[r²SCAN on HSE06 geometries] wurtzite AlN (P63mc), Mg on Al's site next to Zn on Al's site, charge +1, spin 3/2, about C1 symmetry, nucleus: Al with 4 N at 1.87 to 1.91 Å, 1.91 Å from the atom with the most spin, mean of 2 alike (remark: the ground state is unsure): ²⁷Al quadrupolar coupling constant = 4.78 MHz, spin density integrated over the atom's Voronoi cell = -0.004 electrons